DFT results

Task: estimate the r2SCAN + spin-orbit coupling result for NiGeS in Pca2$_1$.
Answer: electronic band gap at the r2SCAN+SOC level 0.18 eV

Task: estimate the r2SCAN + spin-orbit coupling result for Ba$_3$MgTaNbO$_9$ in P3m1.
Answer: electronic band gap at the r2SCAN+SOC level 3.49 eV

Q: What does r2SCAN + spin-orbit coupling give for BaLa$_2$TeO$_7$ in P2$_1$/c?
A: The electronic band gap at the r2SCAN+SOC level is 3.92 eV.

Q: What does r2SCAN + spin-orbit coupling give for NH$_3$BH$_3$ in Cmc2$_1$?
A: The electronic band gap at the r2SCAN+SOC level is 6.53 eV.

Q: What does r2SCAN + spin-orbit coupling give for KTlCdF4 in I4mm?
A: The electronic band gap at the r2SCAN+SOC level is 4.11 eV.

Task: estimate the r2SCAN + spin-orbit coupling result for Rb$_3$Bi$_3$SnS$_8$ in R$\bar{3}$m.
Answer: electronic band gap at the r2SCAN+SOC level 1.37 eV

Task: estimate the r2SCAN + spin-orbit coupling result for tetragonal WO$_3$ in P4/nmm.
Answer: electronic band gap at the r2SCAN+SOC level 0.89 eV
Experimentally, WO3 (monoclinic, P21/c) has a band gap of 2.79 eV (powder, sheet-like crystals with predominant {002} facets).

Q: What does r2SCAN + spin-orbit coupling give for ordered Ba$_{0.75}$Sr$_{2.25}$AlO$_4$F in P422?
A: The electronic band gap at the r2SCAN+SOC level is 5.20 eV.

Task: estimate the r2SCAN + spin-orbit coupling result for SrCa$_2$ZnO$_4$ in Cmcm.
Answer: electronic band gap at the r2SCAN+SOC level 3.65 eV

Q: What does r2SCAN + spin-orbit coupling give for C$_{14}$H$_{28}$N$_2$O$_4$ in P$\bar{1}$?
A: The electronic band gap at the r2SCAN+SOC level is 3.18 eV.

Q: What does r2SCAN + spin-orbit coupling give for Au$_2$GeS$_3$ in Cmc2$_1$?
A: The electronic band gap at the r2SCAN+SOC level is 0.98 eV.

Task: estimate the r2SCAN + spin-orbit coupling result for β-LaB$_5$O$_9$.
Answer: electronic band gap at the r2SCAN+SOC level 5.35 eV

Q: What does r2SCAN + spin-orbit coupling give for GeP$_2$S$_6$ in R3?
A: The electronic band gap at the r2SCAN+SOC level is 1.18 eV.

Task: estimate the r2SCAN + spin-orbit coupling result for Cs4Mg3CdF12 in R-3m.
Answer: electronic band gap at the r2SCAN+SOC level 6.35 eV

Task: estimate the r2SCAN + spin-orbit coupling result for ZnBe$_3$Te$_4$ in P$\bar{4}$3m.
Answer: electronic band gap at the r2SCAN+SOC level 1.98 eV

Q: What does r2SCAN + spin-orbit coupling give for NaMg$_2$AlS$_4$ in I$\bar{4}$2m?
A: The electronic band gap at the r2SCAN+SOC level is 4.03 eV.